Crystal; Symmetry; System; Theory; Remark; Surface energy [J m-2]
LiSiB₆; R-3m; (02-21)-oriented surface; r2SCAN; -; 2.19
AlIr₄Fe₂Mg; P4/mmm; (1 0 0)-oriented surface; r2SCAN; -; 2.43
CdRbCl₃; Pnma; (1 2 1)-oriented surface; r²SCAN+rVV10; perhaps lowered by a distortion; 0.36
GaZnMgSbN₄; Pc; (0 1 0)-oriented surface; r2SCAN; -; 1.19
BeCoRhO4; P4122; (101) surface, no spin; r2SCAN; -; 1.83
Pd₇Fe₂; Fmmm; (0 1 0)-oriented surface; r2SCAN; -; 1.56
Ir₂GaO₆; P4₂/mnm; (1 0 1)-oriented surface; r2SCAN; -; 1.93
AuLaSb; P6₃/mmc; (10-13)-oriented surface; r2SCAN; -; 0.82
Th3TeO8; Cm; (111) surface; r²SCAN+rVV10; may be polar; 1.09
Rh₃Tm₂Ge; R-3m; (01-15)-oriented surface; r2SCAN; -; 1.78
Al₂CuLiTe₄; I-4; (1 0 2)-oriented surface; r²SCAN+rVV10; -; 0.54
RuLa₃; Pnma; (0 0 1)-oriented surface; r2SCAN; -; 0.81